Calculated properties

Calculations on hexagonal Co in P63/mmc (sheared along [1-100] on (0001), cell otherwise free to relax) with PBEsol yield a distance between the Co-Co neighbours that the load stretches most (at 0% shear strain) of 2.439 Å, a distance between the Co-Co neighbours that the load stretches most (at 1.4% shear strain) of 2.457 Å, a distance between the Co-Co neighbours that the load stretches most (at 3.5% shear strain) of 2.486 Å, a distance between the Co-Co neighbours that the load stretches most (at 7% shear strain) of 2.552 Å, a distance between the Co-Co neighbours that the load stretches most (at 8.8% shear strain) of 2.600 Å and a distance between the Co-Co neighbours that the load stretches most (at 9.4% shear strain) of 2.620 Å.
Calculations on CoAl in Pm-3m (in tension along [100], other stresses relaxed) with r²SCAN (remark: run without spin, though a magnetic state lies lower at the highest stress; past the first instability in r2SCAN) yield a distance between the Co-Co neighbours that the load stretches most (at 42.5% tensile strain) of 4.018 Å, a distance between the Co-Co neighbours that the load stretches most (at 45% tensile strain) of 4.089 Å, a distance between the Co-Co neighbours that the load stretches most (at 47.5% tensile strain) of 4.159 Å, a distance between the Co-Co neighbours that the load stretches most (at 50% tensile strain) of 4.230 Å, a distance between the Co-Co neighbours that the load stretches most (at 52.5% tensile strain) of 4.300 Å and a distance between the Co-Co neighbours that the load stretches most (at 55% tensile strain) of 4.371 Å.